Computed values

clean (110) surface of tungsten, inhibitor layer of acetic acid (bound by AcOH → C2H3O2* + ½ H2), 0.7 molecules per nm² in a 1.48 nm² surface cell by r²SCAN+rVV10 -> mean d(O-W) of the bonds to the surface 2.07 angstrom, mean fragment charge (Bader) for the largest adsorbed piece of a molecule -0.69 e, change in the cell's dipole moment from the uninhibited surface (positive if its positive end points outward) 0.49 e Å